Simulation summary

With DFT-PBE, we obtain for hexagonal NbMoN2 [P-6m2, No. 187] (-1% isotropic strain within the (0001) plane) a calculated energy band gap of 0.00 eV.